Simulation summary

B20 CoGe (P213) was studied in r2SCAN meta-GGA, where its average volume per atom equals 12.1 A^3/atom. Within r2SCAN meta-GGA, Ti6NiSb2 (P-62m) is found to have an elastic stiffness constant C11 of 221 GPa, an elastic stiffness constant C12 of 98.7 GPa, an elastic stiffness constant C13 of 83.3 GPa, an elastic stiffness constant C33 of 152 GPa and an elastic stiffness constant C44 of 84.3 GPa. Within r2SCAN meta-GGA, hexagonal NdZnSn (P6_3/mmc, hexagonal) is found to have a N(EF) with SOC of 0.18 per eV per atom. Within r2SCAN+U, triclinic CoVO3 (P-1, triclinic) is found to have a ⟨μ_spin(Co)⟩ including induced moments of 3 Bohr magnetons and a ⟨μ_spin(V)⟩ including induced moments of 1 Bohr magnetons.